{"compound": "ordered Hf₀.₅Zr₀.₅O₂", "space_group": "#7", "system": "Ga–Si defect pair (GaHf–SiHf), polar orthorhombic phase, Hf and Zr in alternate (001) planes, charge 0, spin 1/2, about C1 symmetry, nucleus: Ga with 4 O at 1.89 to 1.96 Å, part of the defect, 2.89 Å from the atom with the most spin", "method": "PBEsol on HSE06 geometries", "remark": "a lower, rearranged state exists; the isotropic part lacks core polarization", "isotropic hyperfine parameter a(⁶⁹Ga) [MHz]": -6.34, "anisotropic part (A∥ − a_iso)/2 of the ⁶⁹Ga hyperfine interaction [MHz]": 0.39}
{"compound": "sulfur–oxygen-vacancy complex in the vicinity of the Si(001)–HfO₂ interface", "system": "0.3 Å into amorphous HfO₂ from interface 1, the upper Si(001) face against HfO₂", "method": "TASK", "remark": "one site in one model; shallow levels aren't counted; includes a wider rearrangement of the stack", "preferred charge state for a Fermi level at the Si valence-band edge [e]": 2, "stable charge state with the Fermi level at the conduction band minimum of Si [e]": 0.00}
{"compound": "unsupported w-GaN(0001) film (P6_3mc, 7 cation layers)", "system": "2×2 cell, 3 pairs of OH⁻ (+ face) and H⁺ (− face), 1 Ga → In per 35 Å² cell, dopants in the outermost cation plane at the − face", "method": "one-shot HSE06 on r²SCAN+rVV10 orbitals and geometries", "remark": "not checked against measurements; sensitive to the arrangement of H; the k-mesh can miss a band edge", "ionization potential of the positively poled surface [eV]": 5.69, "ionization potential (IP) of the negative polar face [eV]": 4.70, "electron affinity (positive polarization face) [eV]": 2.70, "electron affinity χ of the negatively poled surface [eV]": 1.72, "theoretical E_gap (counting any surface states) [eV]": 2.99}
{"compound": "outward migration of carbon at the Si/Ti-terminated (0001) surface of Ti₅Si₃", "system": "C areal density 2.1 nm⁻², from the energetically preferred site 2.15–4.3 Å below the surface to that in the top 2.15 Å", "method": "BEEF-vdW on rescaled rev-vdW-DF2 geometries", "remark": "not checked against measurements", "overall electronic energy barrier (w/o ZPVE) [eV]": 3.37}